DFT results

r²SCAN+U run on K₂BaV₂(PO₄)₄ [C2/m, #12] finished: theoretical specific capacity for lithium insertion = 75 mAh/g
r²SCAN+U run on vanadium dioxide(M1) finished: theoretical specific capacity for lithium insertion = 155 mAh/g
r²SCAN+U run on orthorhombic ferric molybdate, element: Li finished: theoretical specific capacity for lithium insertion = 89 mAh/g
r²SCAN+U run on wilhelmkleinite (ZnFe₂(AsO₄)₂(OH)₂) finished: theoretical specific capacity for lithium insertion = 107 mAh/g
derived from the filling of voids (a learned potential's choice of filling) run on NiTi(PO₄)₂ [P2₁/m, #11], element: Li finished: theoretical specific capacity for lithium insertion = 45 mAh/g
r²SCAN+U run on TiV₂MoO₁₀ [P4, #75] finished: theoretical specific capacity for lithium insertion = 65 mAh/g
derived from the filling of voids (a learned potential's choice of filling) run on K2V(PO4)2 [P-3], element: Li finished: theoretical specific capacity for lithium insertion = 82 mAh/g